SiGeN2O (Cm, no. 8), superlattice with a 1 + 1 repeat by DFT (PBEsol) -> mean electron effective mass 0.55 m_e